{"formula": "half-Heusler ZnLiAs", "sg": "F-43m", "xc": "PET-OMat-S (machine-learned potential)", "volume [Å³/atom]": 17.7}
{"formula": "ScSbSeTe2", "sg": "R3m", "xc": "HSEsol", "calculated smallest direct gap [eV]": 1.082}
{"formula": "L12 Ni3Fe", "sg": "Pm-3m", "xc": "DFT-r2SCAN", "remark": "doubtful: it includes the strain energy of another functional's geometry", "energy of formation [eV/atom]": -0.12}
{"formula": "Rb2TeBrCl5", "sg": "I4mm", "xc": "MACE-MPA-0 (machine-learned potential)", "energy of formation [eV/atom]": -1.38}
{"formula": "Bi4Sb4S6Te5Se", "sg": "Pm", "xc": "rev-vdW-DF2", "volume [Å³/atom]": 28.7}
{"formula": "W4Ti(100) surface", "sg": "C2/m", "case": "film thickness 12.8 Å", "xc": "EAM (force field)", "surface energy [J/m2]": 3.16}
{"formula": "Pb6Sn4SeS3Te6", "sg": "C2", "xc": "MACE-MPA-0 (machine-learned potential)", "energy of formation [eV/atom]": -0.40}
{"formula": "ordered InTe0.5S0.5", "sg": "Pmn2_1", "xc": "DFT-PBE", "transverse speed of sound in a polycrystal [km/s]": 1.495, "elastic Debye temperature [K]": 156.6}
{"formula": "Ba2AlSb", "sg": "Amm2", "case": "(010) surface, 7.9 Å film", "xc": "DFT-PBE", "surface energy [J/m2]": 0.61}
{"formula": "Pt3TeSe5", "sg": "Cm", "case": "neutral Te-on-Pt antisite (next to 5 Se and 1 Te), 27-atom cell", "xc": "PBE+D3(BJ)", "density of states within about 0.4 eV of the Fermi level [states/eV per atom]": 0.326}
{"formula": "SiC", "sg": "P3m1", "case": "(11-20) surface, 4.6 Å film", "xc": "non-SCC DFTB (tight binding)", "surface energy [J/m2]": 2.58, "experiment": "SiC (phase not stated): mean surface energy = 2.8 J/m² (ceramic)"}
{"formula": "VOCl", "case": "Se dopant on a Cl site in a sheet, x_Se = 25%", "xc": "DFT-PBEsol", "height between the outermost atoms [Å]": 5.255, "mean distance from the doped site to its 2 nearest neighbours [Å]": 2.339, "change in area per atom [%]": -2.192}
{"formula": "Zr2PbMgS6", "sg": "Pm", "case": "neutral Zr vacancy, 30 atoms/cell", "xc": "DFT-PBE", "calculated widest gap near the Fermi level [eV]": 1.206, "calculated gap between filled and empty levels [eV]": 1.206}
{"formula": "Pb4Se3S", "sg": "Pm-3m", "xc": "PBE0", "remark": "doubtful: it includes the strain energy of another functional's geometry", "energy of mixing from PbS and PbSe in the Fm-3m structure [meV/atom]": 8.715}
{"formula": "Mg3BrCl5", "case": "2D sheet", "xc": "r2SCAN+D3(BJ)", "remark": "doubtful: it includes the strain energy of another functional's geometry", "energy of mixing from MgCl2 and MgBr2 as such sheets [meV/atom]": 2.231}
{"formula": "GaHf2Si", "sg": "Pmn2_1", "xc": "DFT-PBEsol", "volume [Å³/atom]": 17.4}